Simulation summary

DFT-r2SCAN run on BaSn₂Ge₂(100) surface in I4/mmm, 7.4 Å film finished: average nearest-neighbour interatomic distance = 2.931 Å, z_max − z_min of the slab's atomic positions = 4.985 Å, closest atom–atom distance = 2.595 Å
optB88-vdW run on Y₃Cu₂Ga₇ in R3̄m finished: DOS near E_F (about ±0.4 eV) = 0.347 states/eV per atom
DFT-PBEsol run on Au4Cu2Zn3, (001) film, about 12 Å thick (on the ordered crystal's own axes), with Ag for the outermost Au finished: calculated energy band gap = 0.00 eV
DFT-HSE06 run on Pd5ZnBi in P4/mmm, Sb substituting for Bi, 1 in 4 finished: ΔE_sub = -0.75 eV
DFT-r2SCAN run on AuCu₂Zn in I4̄m2 finished: E_f = -0.12 eV per atom
AM05 run on Sr3HfNb2O9 in P4/mmm, neutral Sr vacancy (site 1 of 2), 30-atom cell, from the pure elements (remark: doubtful: it includes the strain energy of another functional's geometry) finished: formation enthalpy = 2.97 eV
DFT-HSE06 run on CoCu₂Al(010) surface in C2/m, 6.7 Å film (remark: doubtful: it includes the strain energy of another functional's geometry) finished: surface formation energy = 1.62 J/m2
DFT-PBEsol run on Ru₄Pt₃ in I4/mmm, neutral ruthenium antisite on the platinum site (Ru_Pt) (next to 8 Pt and 4 Ru), 35-atom cell finished: DOS near E_F (about ±0.4 eV) = 0.930 states/eV per atom
DD-r²SCANH run on HP3-silicon(IV) sulfide finished: calculated maximum gap around the Fermi energy = 4.739 eV, calculated electronic gap between occupied and empty levels = 4.739 eV
PET-OMat-S (machine-learned potential) run on Ge₃C₂ in Imm2 finished: E_f = 0.47 eV per atom
DFT-r2SCAN run on ScIn4GaN6 in P3, Al substituting for In (site 1 of 2), 1 in 12 finished: calculated maximum gap around the Fermi energy = 1.400 eV, calculated electronic gap between occupied and empty levels = 1.400 eV
DFT-r2SCAN run on Mo4GaSe8 in F-43m, Zn substituting for Ga, 1 in 4 finished: ΔE_sub = 0.24 eV
HSE12 run on germanium ditelluride(110) surface in I4̄2d, 6.2 Å film (remark: doubtful) finished: WF = 4.92 eV
DFT-r2SCAN run on Mg3Ga in R-3m, (10-11) surface, 10.4 Å film (remark: doubtful: the cells may differ in a second way, such as a distortion that only some of them made, so their differences needn't come from the stated change) finished: surface formation energy = 0.66 J/m2
DFT-r2SCAN run on Pb₄GeTe₅(112̄0) surface in R3̄m, 4.5 Å film finished: E_vac − E_VBM = 4.82 eV
PET-OMat-S (machine-learned potential) run on LaPdCd(101̄0) surface in P6̄2m, 19.8 Å film finished: surface formation energy = 0.92 J/m2
DFT-r2SCAN run on Pt7Ni4 in P-1 finished: net spin moment = 0.57 μB/atom
r²SCAN+D3(BJ)-ATM run on CsLaTe₂(112̄0) surface in R3̄m, 7.0 Å film finished: conduction band minimum below the vacuum level = 2.56 eV
PET-OMAD-S (machine-learned potential) run on ordered In₀.₇₅Ga₀.₂₅P₀.₅As₀.₅ in R3m, tin on the phosphorus site (Sn_P) (site 1 of 4), 1 in 12 finished: ΔE_sub = 1.50 eV
DFT-HSE06 run on chromium tetraphosphide(001) surface in C2/c, 7.9 Å film (remark: doubtful) finished: calculated energy band gap = 0.00 eV
DFT-PBEsol run on AlSiP3 in Pnma, (100) surface, 11.7 Å film (remark: doubtful: the cells may differ in a second way, such as a distortion that only some of them made, so their differences needn't come from the stated change) finished: conduction band minimum below the vacuum level = 5.04 eV
PET-OMat-S (machine-learned potential) run on Ga₈RhSe₇ in Pm, middle pair (remark: doubtful: it includes the strain energy of another functional's geometry) finished: pair association energy (negative favors association) = -0.169 eV
DFT-r2SCAN run on Ta3NbC in P-1 finished: lattice parameter a = 3.197 Å, length of lattice vector b = 5.125 Å, lattice constant c = 9.883 Å
HSE03+SOC run on MgAl₂Se₄ in R3̄m, sheet, 1 layer finished: conduction band minimum below the vacuum level = 3.24 eV
DFT-HSE06 run on ordered SrS₀.₈Se₀.₂(100) surface in C2/m, 6.1 Å film finished: calculated E_g^dir = 1.358 eV
MACE-MPA-0+D3(BJ) (machine-learned potential) run on BaCuBiSe₃(010) surface in P2₁/m, 4.2 Å film finished: surface formation energy = 0.57 J/m2
PBEsol+D3(BJ) run on BeCdSe₂(010) surface in Pmc2₁, 13.9 Å film finished: E_vac − E_VBM = 5.43 eV
HISS run on Pd2AuIn in P4/mmm, neutral Au vacancy, 32-atom cell finished: DOS near E_F (about ±0.4 eV) = 0.186 states/eV per atom
DFT (LDA) run on NaLiTe in Pnma, (010) surface, 6.8 Å film finished: surface formation energy = 0.50 J/m2
DFT-r2SCAN run on Y₄Zn₃Ga in R3̄m finished: elastic stiffness c33 = 136.7 GPa, elastic stiffness c44 = 36.86 GPa, Poisson's ratio (Voigt–Reuss–Hill average) = 0.245, longitudinal wave velocity of the polycrystalline aggregate = 4.632 km/s, transverse sound velocity v_t of the polycrystalline aggregate = 2.693 km/s, Debye temperature from elastic wave velocities = 314.2 K
DFT-HSE06 run on Hf₃TaPt₄Si₄ in Pm finished: calculated energy band gap = 0.00 eV
HSE12 run on IrBiTe in P213, (001) surface, 6.5 Å film (remark: doubtful: it includes the strain energy of another functional's geometry) finished: surface formation energy = 0.89 J/m2